crystal & space group & system & method & remark & minimum Ar–Mg interatomic distance in charge state +2 [angstrom] & minimum Ar–Mg interatomic distance in charge state 0 [angstrom] & minimum Ar–Al interatomic distance in charge state -2 [angstrom] \\
\hline
Al2MgO4 spinel & Fd-3m & Ar_i center & DD-RSH-CAM & this charge state isn't settled & 2.46 & 2.39 & 2.24 \\